formula	space group	case	functional	remark	result
gas-phase dissociative ionization e⁻ + HfCpCl → HfCp⁺ + Cl + 2 e⁻	-	-	r2SCAN-D4//ωB97X-D3(BJ)	not checked against measurements; a ground state's spin is unsure	thermodynamic threshold energy at 0 K 11.48 eV
corundum (Al2O3)	-	Fe-on-Al substitution (Fe_{Al}), charge +2, spin 3/2, about C3 symmetry, nucleus: Al with 6 O at 1.82 to 2.03 Å, 2.84 Å from the atom with the most spin, mean of 3 alike	PBEsol on HSE06 geometries	-	²⁷Al quadrupolar coupling constant -2.67 MHz; spin density integrated over the atom's Voronoi cell 0.004 electrons
gadolinium-doped Hf0.5Zr0.5O2 in the polar Pca2_1 phase, Gd on 6.25% of cation sites with compensating V_O on 1.56% of O sites	-	(001) film, -2% biaxial strain, one Hf15Zr15Gd2O63 SQS, lowest-barrier unconstrained switching path found, 32 f.u.	r2SCAN+rVV10	not checked against measurements; the path passes a structure below both polar states	activation barrier for ferroelectric switching 28.9 meV per formula unit
clean Cu(111)	-	reaction Ru(EtCp)2 → C14H17Ru* + H* (by C-H scission; Ru(EtCp)2 = bis(ethylcyclopentadienyl)ruthenium) at a full inhibitor layer of hexafluoroacetylacetone (enol) (bound by Hhfac → C5HO2F6* + ½ H2; 2.7 per nm²), lateral cell area: 1.48 nm²	r2SCAN+rVV10	not checked against measurements; the inhibitors move aside, over an unknown barrier	apparent barrier (transition state vs. separated reactants) 0.84 eV; energy barrier with respect to the adsorbed state 1.54 eV; transition-state energy difference between the inhibited and uninhibited surfaces (inhibited − uninhibited, each at its best site) 0.88 eV; ΔE, separated reactants → adsorbed products 0.16 eV
interstitial fluorine in amorphous indium gallium zinc oxide (In:Ga:Zn = 2:1:3)	-	site occupied as fluoride at defect charge -1, F shared by two Zn cations 2.00 and 2.23 Å away, electron chemical potential at the CBM, ½F2 reference state	HISS	a learned potential made the glass; not checked against measurements; one site in one model	formation energy at charge -1 -3.58 eV
Cd3 In1	#221	-	GGA-PBEsol	not checked against measurements; the lattice has imaginary phonons at 295 K in one or more functionals	squared Drude plasma energy 89.9 eV²
amorphous InGaZnO4 (cooled at 270 K/ps)	-	H atom (neighbours Zn at 1.70 Å (which has 4 O), Zn at 1.93 Å (4 O), In at 2.04 Å (5 O); nearest O at 2.71 and 2.78 Å) at an O vacancy holding one H (charge +1; as H on metal; the missing O was bonded to 2 In and 2 Zn; nearest metals Zn at 1.7 Å, Zn at 2.0 Å, In at 2.1 Å, In at 3.0 Å and In at 3.5 Å)	LAK on r2SCAN geometries	such values missed their lab check, which had only other elements; a learned potential made the glass	NQCC C_Q for ²H 0.046 MHz; ηQ 0.82
gas-phase DEA reaction AsH2Br + e⁻ → AsHBr + H⁻	-	-	r2SCAN-D4//ωB97X-D3(BJ)	not checked against measurements	thermodynamic threshold energy at 0 K 2.17 eV
electron-impact ion-pair formation from gas-phase OsH4 giving OsH3⁺ and H⁻	-	-	PBE0-D3(BJ)//ωB97X-D3(BJ)	not checked against measurements	thermodynamic threshold energy at 0 K 10.72 eV
hydroxylated m-HfO2(-111) (2.3 terminal OH and 2.3 μ-OH per nm²)	-	gain peak (mostly the scissor of CH2 bonded to C and Zn) in the infrared difference spectrum (after less before, reacting groups only, field normal to the surface, 20 cm-1 line width) of the step O-H* + ZnEt2 → O-ZnEt* + C2H6, lateral cell size 1.3 nm²	r2SCAN+rVV10	such values missed their lab check in r2SCAN+rVV10; the product may have lower forms	wave number (harmonic) 1446 cm⁻¹
clean (110)-oriented RuAl surface	-	C atom (bonded to 3 F, and to Ru of the surface) of intact adsorbed CF3, 1.00 nm⁻² coverage	RPBE ΔSCF on r2SCAN+rVV10 geometries	its lab check passed, but had no case like this; at best metastable, as a reacted form is lower	Fermi-referenced C 1s XPS binding energy calibrated to a single measured peak 289.10 eV
free pair of neutral boron and thallium atoms	-	for the lowest-energy unrestricted determinant found	scalar-relativistic r2SCAN	-	Nα − Nβ at R = 1.8 Å 2; Nα − Nβ at R = 2 Å 2
amorphous Si3N4 with 4.3 NH2 and 4.3 NH per nm², carrying the product of Ru(dmbd)(CO)3 → Ru(dmbd)(CO)2* + CO	-	reaction Ru(dmbd)(CO)2* + H2 → Ru(dmbd)(CO)(H2)* + CO (with the co-reactant's H-H bond parted), lateral cell area: 1.16 nm²	rev-vdW-DF2//r2SCAN+rVV10	not checked against measurements; its edge-sharing tetrahedra may be unusually reactive; one patch of a glass that a learned potential made; the slab has a lower form	ΔE, separated reactants → adsorbed products 1.33 eV; net reaction energy with reactants and products at infinite separation 1.38 eV; reaction energy for desorption of the gaseous product 0.05 eV
Sn-substituted rutile TiO2 (1 Sn_Ti per 8-f.u. cell)	-	P1 phase, (001) thin film with +2% in-plane biaxial strain, axes as in undistorted rutile, a ≤ b	r2SCAN+rVV10	not checked against measurements	unit-cell edge length a 4.702 Å; unit cell parameter b 4.702 Å; unit-cell edge length c 2.950 Å; cell volume divided by the number of formula units 32.61 Å3; maximum lattice angle deviation from 90° 0.1 °
diamond cubic Si	#227	Co interstitial (Co_{i})	r²SCAN	may be far off, from a poor partition	cobalt Bader net charge at a total defect charge of +1 0.27 e; cobalt Bader net charge at a total defect charge of 0 0.07 e; cobalt Bader net charge at a total defect charge of -1 -0.25 e
the reaction CCN* → CN* + C* on Al-terminated Al3Ti(110)	-	-	harmonic transition-state theory on optB88-vdW//rev-vdW-DF2	the same calculation in rev-vdW-DF2 missed its lab check on barriers; a much lower path may exist	log10 k_fwd (s⁻¹) at 200 °C -6.8; log10 k_fwd (s⁻¹) at 300 °C -3.3; log10 k_fwd (s⁻¹) at 400 °C -0.9; log₁₀(k_−1/s⁻¹), reverse step, per site with θ = 1 for each reacting adsorbate, T = 300 °C 6.7